Simulation summary

Task: estimate the GGA-PBEsol result for tetragonal (P42/nmc) ZrO2 with Ga on 12.5% of the cation sites and Nb on 12.5% of the cation sites (stress-free, one quasi-random Zr24Ga4Nb4O64 cell) (remark: the same calculation in r2SCAN+rVV10 missed its lab check; the tetragonal cell is distorted, and is tetragonal only on average).
Answer: energy relative to the monoclinic phase 31.5 meV per formula unit

Task: estimate the r2SCAN meta-GGA result for C-doped antipolar orthorhombic Pbca ZrO2 with 12.5% of the cation sites occupied by C (stress-free, one quasi-random Zr28C4O64 cell) (remark: not checked against measurements).
Answer: energy relative to the monoclinic phase 65.4 meV per formula unit

Task: estimate the DFT-LDA result for Ge-doped t-HfO2 (P42/nmc, 18.8% Ge on cation sites) (stress-free, one quasi-random Hf26Ge6O64 cell) (remark: the same calculation in r2SCAN+rVV10 missed its lab check; the monoclinic phase is strongly distorted; the tetragonal cell is distorted, and is tetragonal only on average).
Answer: energy relative to the monoclinic phase 11.2 meV per formula unit

Task: estimate the HSE06 on r²SCAN+rVV10 geometries result for Ge-doped t-ZrO2 (P42/nmc, 12.5% Ge on cation sites) (stress-free, one quasi-random Zr28Ge4O64 cell) (remark: the same calculation in r2SCAN+rVV10 missed its lab check; the monoclinic phase is strongly distorted; the tetragonal cell is distorted, and is tetragonal only on average).
Answer: energy relative to the monoclinic phase 14.5 meV per formula unit